Simulation summary

| crystal | case | method | remark | result |
|---|---|---|---|---|
| Cl-for-O substitution in amorphous Ga-Zn oxide with 5 Ga to every 1 Zn | site: O, original coordination: 3 Ga (1.83, 1.84, 1.92 Å), Fermi level: CBM, reference states: ½Cl2 and ½O2 | r²SCAN | a learned potential made the glass; not checked against measurements; one site in one model | ΔEf (charge +1) 3.47 eV |
| nitrogen vacancy near the Al2O3/Al0.25Ga0.75N(0001) interface | 1.5 Å into the Al0.25Ga0.75N from interface 1, the Ga face, (0001), of Al0.25Ga0.75N against Al2O3, at a site bonded to 1 Al + 3 Ga, Fermi level at the VBM of Al0.25Ga0.75N, against N2 molecules | r²SCAN | one site in one model; not checked against measurements | ΔEf, charge state 0 4.59 eV; ΔEf, charge state -1 7.37 eV; ΔEf, charge state -2 10.98 eV; ΔEf, charge state -3 14.69 eV |
| PFO on the (0001) surface of ruthenium | - | rev-vdW-DF2 | this method missed its lab check | reaction energy of formation from gaseous H2O, PH3, HF and H2 -2.65 eV |
| Mo((CH3)3CN)2(N(CH3)2)(NH2) adsorbed on Mo/N-terminated β-Mo2N(001) | - | rev-vdW-DF2 | this method missed its lab check | formation energy ΔEf with respect to solid molybdenum and gaseous CH4, NH3 and H2 2.51 eV |
| interstitial O near the interface of SiO2 on Si3N4 | 5.5 Å into the amorphous SiO2 from interface 1, bonded to 2 Si at charge 0, bonded to 2 Si at charge -2, Fermi level at the VBM of amorphous Si3N4, against O2 molecules | HSE06 | one site in one model; not checked against measurements | ΔEf, charge state -1 2.82 eV |
| CH3N(C)CHCH(O)N(CH3)CH3 on the (0001) surface of cobalt | - | optB88-vdW//rev-vdW-DF2 | the same calculation in rev-vdW-DF2 missed its lab check | reaction energy of formation from gaseous CH4, NH3, H2O and H2 6.22 eV |
| acac adsorbed on Al/Co-terminated CoAl(110) | acac: acetylacetonate | optB88-vdW//rev-vdW-DF2 | the same calculation in rev-vdW-DF2 missed its lab check | formation energy (gas-phase references: CH4, H2O, H2) 3.41 eV |
| V_Ga near the interface of pseudomorphic Al0.5Ga0.5N on GaN(0001) | 6.0 Å into the Al0.5Ga0.5N from interface 2, the N face, (000-1), of GaN against Al0.5Ga0.5N, at a site bonded to 4 N, Fermi level at the VBM of GaN, against α-Ga | r²SCAN | one site in one model; the defect moves or rebonds away from this site; includes a wider rearrangement of the stack; not converged with the cell's size; not checked against measurements | ΔEf, charge state +4 8.92 eV |